First-principles data

[PBEsol on HSE06 geometries] monoclinic ZrO2 (P21/c), C on O's site, charge +3, spin 1/2, on the O site with 3 Zr at a mean 2.09 Å, about C1 symmetry, nucleus: Zr with 6 O at 2.03 to 2.32 Å and 1 C at 2.48 Å, 2.48 Å from the atom with the most spin (remark: the isotropic part is numerically unsure by about 3 MHz; the isotropic part lacks core polarization): ⁹¹Zr Fermi contact term A_iso = -38.0 MHz
[harmonic transition-state theory on r2SCAN+rVV10//rev-vdW-DF2] elementary step CHCHCHC* + * → CHCHC* + CH* on Si-terminated Mo₃Si(110) (remark: the same calculation in rev-vdW-DF2 missed its lab check on barriers): log10 k_fwd (s⁻¹) at 200 °C = -1.8, log10 k_fwd (s⁻¹) at 300 °C = 0.8, log10 k_fwd (s⁻¹) at 400 °C = 2.6, log10 kb (s⁻¹ per site, unit coverages) at 300 °C = 1.3
[LAK on r2SCAN geometries] amorphous gallium zinc oxide with an atomic Ga:Zn ratio of 1:5, Zn atom (neighbours O at 1.90, 1.90, 2.09 and 2.13 Å; nearest metal Ga at 2.74 Å; 2.23 Å from the defect) at an O vacancy (charge +1; the missing O was bonded to 1 Ga and 3 Zn; nearest metals Ga at 1.5 Å, Zn at 1.9 Å, Zn at 2.2 Å, Zn at 2.3 Å and Zn at 3.4 Å) (remark: not checked against measurements; a learned potential made the glass; the isotropic part lacks core polarization; this form is never the stable one in HSE06): isotropic ⁶⁷Zn hyperfine coupling constant = -14.0 MHz, smallest-magnitude ⁶⁷Zn A-tensor principal component = -11.7 MHz, intermediate-magnitude principal value of the ⁶⁷Zn hyperfine tensor = -13.9 MHz, ⁶⁷Zn HFC tensor principal value of greatest magnitude = -16.4 MHz
[ωB97M-V//r2SCAN+rVV10] amorphous SiO2 with 4.1 OH per nm², reaction O-H* + MoOF4 → O-MoF4(OH)*, 1.45 nm² cell (remark: r2SCAN+rVV10 missed its lab check on barriers; one patch of a glass that a learned potential made; the slab has a lower form): activation energy Ea referenced to the adsorbed state = 0.99 eV, ΔETS (vs. separated reactants) = -0.03 eV
[ωB97X-D3(BJ)] first-order saddle point on the gas-phase protolysis pathway from MoOCl₄ + HCOOH to MoO(HCOO)Cl₃ + HCl, on the S = 0 spin surface: bond-forming H···Cl distance = 1.29 Å, Mayer bond order of the incipient H···Cl bond = 0.96
[transition-state theory on optB88-vdW//r2SCAN+rVV10 (no better than guessing on published processes)] Ru(0001), with a full layer of H in fcc hollows versus amorphous SiO2 with 4.1 OH per nm², initial uptake of MoCl5 after the inhibitor (dimethylamino)trimethylsilane (100 Pa; a layer with a one-molecule gap in each cell wherever it stays), precursor pressure at the surface 10 Pa (remark: r2SCAN+rVV10 missed its lab check on sticking probabilities; first steps on ideal surfaces, not a film's selectivity; one patch of a glass that a learned potential made; the limits are for a further step that takes 1 s or no time; the slab has a lower form; this approach missed its lab check on selectivity): lower limit of log10 of the uptake rate on H-covered Ru over that on SiO2 (250 °C) = -4.4, upper limit of log10 of the uptake rate on H-covered Ru over that on SiO2 (250 °C) = 3.0
[DFT-PBEsol] titanium trialuminide (I4/mmm, No. 139), Al_Ti–V_Ti defect complex, Al3Ti-type structure (remark: the same calculation in r2SCAN missed its lab check on diffusion in compounds): migration barrier perpendicular to the c axis = 3.08 eV, Q⊥c (formation plus migration), stoichiometric crystal at 300 °C = 5.72 eV, activation energy for basal migration, measured from the lowest-lying metastable configuration on the path = 2.91 eV, c-axis migration barrier = 4.17 eV, activation enthalpy for diffusion parallel to c, ΔHf + ΔHm, at stoichiometry and 300 °C = 6.81 eV, diffusion barrier along [001] with the lowest metastable state along the pathway as the energy zero = 4.00 eV
[transition-state theory on r2SCAN+rVV10] a-Ta₂O₅ (4.7 OH/nm²), reaction O-H* + MoCl5 → O-MoCl4* + HCl at a full inhibitor layer of aniline (bound by aniline + OH* → C6H6N* + H2O; 3.9 per nm²), less one molecule per cell,, 1.27 nm² periodic slab, gas held at 10 Pa (remark: not checked against measurements; one patch of a glass that a learned potential made; the adsorbed precursor is ionized, so this holds only at about one per cell; the slab has a lower form; with estimated vibrations): log10 of the net turnover frequency in s⁻¹ at 250 °C, neglecting competing reactions = 2.7, log10 of the net turnover frequency in s⁻¹ at 400 °C, neglecting competing reactions = 2.0, log10 of the net turnover frequency in s⁻¹ at 550 °C, neglecting competing reactions = 1.6
[HSE06 on r2SCAN geometries] amorphous-phase InGaZnO₄, In atom (neighbours O at 2.07, 2.08, 2.16, 2.21 and 2.29 Å; nearest metal Zn at 3.01 Å; 4.02 Å from the defect) at an O vacancy (charge +1; the missing O was bonded to 2 In and 2 Zn; nearest metals Zn at 1.9 Å, In at 2.1 Å, In at 2.4 Å, Ga at 3.0 Å and Zn at 3.4 Å) (remark: not checked against measurements; a learned potential made the glass; it may ionize in a larger cell; this method's Ga and In couplings were 30 to 70% too small in two measured radicals; the isotropic part lacks core polarization; this form is never the stable one in HSE06): isotropic hyperfine parameter a for In-115 = 141 MHz, principal ¹¹⁵In hyperfine coupling constant of least magnitude = 140 MHz, principal value of A(¹¹⁵In) with the second-largest magnitude = 141 MHz, A_max(¹¹⁵In) (hyperfine principal value of largest magnitude) = 143 MHz
[DFT-r2SCAN] amorphous In-Ga-Zn oxide (In:Ga:Zn = 5:1:3), O atom (bonded to 1 In and 2 Ga; 3.90 Å from the defect) at interstitial H (charge +1; as a hydroxyl; nearest metals Zn at 2.4 Å, In at 2.7 Å, Ga at 2.8 Å, In at 2.8 Å and Zn at 3.0 Å) (remark: such values missed their lab check; a learned potential made the glass): oxygen-17 quadrupolar coupling C_Q = 5.59 MHz, ηQ = 0.48
[LC-ωPBE-D3(BJ)/SMD//B3LYP-D4] the aqueous cleavage of the B-N bond of B(NH2)(OH)-NHB(NH2)2 (a cluster model of boron nitride) by acid hydrolysis with H3O⁺, 3 further explicit waters, etchant at 1 mol/L, an alternative to the lowest path found, associative path (remark: this method missed its lab check): Gibbs energy of activation at 25 °C taken as the largest increase from the reactants or any preceding minimum = 47.7 kJ mol⁻¹
[PBEsol on r2SCAN+rVV10 geometries] a shorted capacitor of polar (Pca21) Hf0.5Zr0.5O2 (001) between W(110) electrodes, 8 cation planes thick, ordered alloy, bcc W strained to fit the film, abrupt single-domain model, polarization counted from cubic fluorite, with W in place of all the outermost cations and 1 O added for each outermost cation at its top interface, polarized away from the top interface (remark: not checked against measurements; the film became distorted at an interface): out-of-plane internal field E_int in the film (positive if parallel to the polarization) = -1.4 MV/cm
[r2SCAN+rVV10//rev-vdW-DF2] Sc(C₂H₅)Br₂* dissociation to Sc(C₂H₄)Br₂* + H* on the Al₃Sc(111) surface exposing both Al and Sc (remark: this method puts whole depositions too far uphill): reaction energy with each species adsorbed separately = 0.06 eV
[r2SCAN + Landauer transport] interstitial C at the asymmetric 35.4° grain boundary (1 -4 1)/(-11 -4 5) (Σ27) in fcc Rh, site ranked 16 of 129 from the most stable by a learned potential, 1.09 solute atoms per nm² (remark: this method missed its lab check on pure metals' clean boundaries): ΔγGB (specific resistance change from the clean GB) = 0.023 fΩ m², areal resistance = 0.469 fΩ m², average probability that an electron coming from the (1 4̄ 1) grain is reflected = 52.6 %, average probability that an electron coming from the (1̄1 4̄ 5) grain is reflected = 52.3 %, Landauer conductance per unit cross-sectional area = 1.119 ×10¹⁵ S/m²
[B3LYP-D4/C-PCM] first transition state in the aqueous cleavage of the Zn-O bond of Zn(OH)(H2O)2-OZn(OH)(H2O)2 (a cluster model of an oxide of In, Ga, Zn or Sn, such as IGZO or ITO) by H2O2 (keeping its O-O bond), 3 further explicit waters, etchant at 1 mol/L, a path on which the metal first binds the new group; at this point: Zn-O forms and 2 H transfers: length of the Zn–O bond to the leaving group = 2.009 Å, imaginary-mode frequency νi (magnitude) = 745 cm⁻¹, d(Zn–O) of the forming bond = 2.213 Å, angle between the forming bond and the leaving-group bond = 94 degrees
[DFT-r2SCAN] non-crystalline In–Ga–Zn oxide with [In]:[Ga]:[Zn] = 1:3:2, Ga atom (bonded to 4 O at 1.84 to 1.88 Å), quenched sample no. 4, free of defects (remark: such values missed their lab check; a learned potential made the glass): ⁷¹Ga quadrupolar coupling constant C_Q = -17.1 MHz, ηQ = 0.07
[DFT-r2SCAN] aluminium (Fm3̄m, No. 225), cleavage fracture on a (111) plane decorated with Se_Al substitutional defects, Γ_Se = 3.63 nm⁻² (1 per 4 primitive 2D cells), cell charge q = 0, cleaved between atomic planes spaced by 2.30 Å (remark: not checked against measurements): change in work of separation per Se solute atom vs. the undoped crystal, without surface relaxation = -1.13 eV, maximum traction under rigid separation = 8.19 GPa, relative shift of the maximum traction from the pure-crystal value = -39.9 %
[RPBE//rev-vdW-DF2] fragmentation of surface-bound Ru(acac)(CO) into Ru(CO) and acac adsorbates on ruthenium (101̄1), acac: acetylacetonate (remark: the barrier may be too low, as DFT didn't follow the whole path): forward barrier Ea,fwd, referenced to the adsorbed reactant = 0.76 eV
[HSE06-D3(BJ)//r2SCAN+rVV10] a-TiO₂ (4.1 OH/nm²), reaction HfCp2Me2 → Hf(C5H5)2Me* + Me* (HfCp2Me2 = bis(cyclopentadienyl)dimethylhafnium), simulation cell cross-section 1.46 nm² (remark: not checked against measurements; one patch of a glass that a learned potential made): ΔEr for forming the adsorbed products from the non-interacting reactants = -1.76 eV
[RPBE on r2SCAN geometries] nickel monoaluminide (Pm3̄m, No. 221), Co substituting for Ni at the (112) antiphase boundary, R = 1/2[111̄] (remark: not checked against measurements; this method finds another magnetic state): segregation energy at the site closest to the fault plane (negative = bound) = 0.214 eV, ΔE_seg (most favorable site near the fault, negative = segregation favored) = -0.032 eV
[HSE06 on r2SCAN geometries] non-crystalline In–Ga–Zn oxide with [In]:[Ga]:[Zn] = 1:3:6, O atom (bonded to 1 In and 3 Zn; 3.81 Å from the defect) at an O vacancy holding two H (charge +2; as one H on metal and a hydroxyl; the missing O was bonded to 1 In, 1 Ga and 2 Zn; nearest metals Ga at 1.9 Å, Zn at 2.0 Å, Zn at 2.2 Å, In at 3.1 Å and Ga at 3.5 Å) (remark: such values missed their lab check; a learned potential made the glass): oxygen-17 quadrupolar coupling C_Q = -2.58 MHz
[harmonic transition-state theory on rev-vdW-DF2] the reaction SiICH2CHCH2* → CH2CHCH2* + SiI* on Si-terminated IrSi(011) (axes b < a < c) (remark: this method missed its lab check on barriers): log10 k_fwd (s⁻¹) at 200 °C = 3.3, log10 k_fwd (s⁻¹) at 300 °C = 5.2, log10 k_fwd (s⁻¹) at 400 °C = 6.4
[rev-vdW-DF2//r2SCAN+rVV10] Si(111) with a full layer of H, one on each top Si atom, etch step (*Si)SiH2(OH) → *Si(OH) + SiH2(g) (SiH2 leaving), 1.15 nm^2 surface supercell (remark: r2SCAN+rVV10 missed its lab check on barriers; the products lie above the transition state; the saddle covers only part of the step): activation energy = 1.80 eV
[optB88-vdW//rev-vdW-DF2] SiCl adsorbed on Si-terminated tetragonal WSi2(112) (remark: the same calculation in rev-vdW-DF2 missed its lab check): reaction energy to form it from the gases SiH₄, HCl and H₂ = -1.08 eV
[DFT-r2SCAN] amorphous indium zinc oxide with an atomic In:Zn ratio of 1:3, O atom (bonded to 1 In and 3 Zn; 3.42 Å from the defect) at interstitial H (charge -1; as a hydroxyl; nearest metals Zn at 2.0 Å, Zn at 2.2 Å, Zn at 2.6 Å, In at 2.6 Å and Zn at 2.7 Å) (remark: such values missed their lab check; a learned potential made the glass; it may ionize in a larger cell; metals trap two of the electrons, and in HSE06 such forms are almost never as stable as charge +1): oxygen-17 quadrupolar coupling C_Q = 3.39 MHz, ηQ = 0.22
[HSE06-D3(BJ)//r2SCAN+rVV10] clean Si(001)-2×1, with one Sb atom just under the site, reaction SiH3CH3(g) → SiH2CH3* + H* (dissociative adsorption) at the two atoms of one dimer (bare Si and bare Si), 2.36 nm² cell (remark: r2SCAN+rVV10 missed its lab check on barriers; its electronic state is in doubt): Ea (relative to the adsorbed state) = 0.38 eV, relative energy of the transition state (zero = separated reactants) = -0.36 eV, barrier for the reverse reaction = 1.94 eV
[LAK on r2SCAN geometries] amorphous In-Ga oxide (In:Ga = 1:5), Ga atom (neighbours O at 1.86, 1.89 and 1.89 Å; nearest metal Ga at 2.86 Å; 1.94 Å from the defect) with the most spin in its sphere at an O vacancy holding one H (charge 0; as H on metal; the missing O was bonded to 3 Ga; nearest metals Ga at 1.9 Å, Ga at 1.9 Å, Ga at 2.0 Å, Ga at 3.1 Å and Ga at 3.6 Å) (remark: not checked against measurements; a learned potential made the glass; the isotropic part lacks core polarization; this form is never the stable one in HSE06): isotropic hyperfine parameter for ⁶⁹Ga = 4095 MHz, smallest-magnitude principal value of the ⁶⁹Ga hyperfine tensor = 4000 MHz, principal ⁶⁹Ga hyperfine coupling constant of intermediate magnitude = 4001 MHz, largest-magnitude principal component of the gallium-69 hyperfine interaction = 4284 MHz
[ωB97X-D3(BJ)] gaseous SnCl4(thf)⁺, doublet, in loosely held pieces, cation of: tetrachloro(tetrahydrofuran)tin: shortest Sn–Cl distance = 2.247 Å, d(Sn–O) = 4.350 Å
[B3LYP-D4/C-PCM] aqueous Si–N bond cleavage in Si(NH₂)₃-NHSiF₃ (Si3N4 cluster model) by H2O with the assistance of H₃PO₄, with 3 extra explicit water molecules and 1 M etchant, via an associative route (remark: this method missed its lab check; probably overstates the barrier, as another protonated group would leave first; ωB97M-V's Si-N barriers are far below those from measured etch rates): increase in Gibbs energy at 25 °C across the pair of points setting the barrier in ωB97M-V = 106.8 kJ mol⁻¹
[B2GP-PLYP-D3(BJ)//ωB97X-D3(BJ)] formation of the HfCl₃⁺/OCH₂CF₃⁻ ion pair in electron collisions with free HfCl₃(OCH₂CF₃) molecules (remark: not checked against measurements): thermochemical threshold at 0 K = 10.76 eV
[DFT-HSE06] monoclinic HfO2 (P21/c), Fe on Hf's site, charge +1, spin 5/2, about C1 symmetry, nucleus: Fe with 6 O at 1.80 to 2.21 Å, part of the defect and with the most spin: Voronoi atomic spin population ρ = 3.704 electrons, spin-up minus spin-down s occupation in the atom's PAW sphere = 0.023 electrons, site-projected net spin of p character (PAW sphere) = 0.026 electrons, d-orbital spin population in the atom's PAW sphere = 3.619 electrons
[unimolecular rate theory on PBE0-D3(BJ)] gaseous CHCCHCCF2, 10 Pa mixed with 100 Pa of N₂ (remark: the same calculation in ωB97M-V missed its lab check on main-group rates; faster routes may be missing): log10 of the upper-bound overall first-order rate of one-step unimolecular decomposition in s⁻¹ at 100 °C = -28.0, log10 of the upper-bound overall first-order rate of one-step unimolecular decomposition in s⁻¹ at 200 °C = -18.5, log10 of the upper-bound overall first-order rate of one-step unimolecular decomposition in s⁻¹ at 300 °C = -12.3, log10 of the upper-bound overall first-order rate of one-step unimolecular decomposition in s⁻¹ at 400 °C = -7.9, temperature for an upper-limit total one-step unimolecular decomposition rate of 0.01 s⁻¹ = 610 °C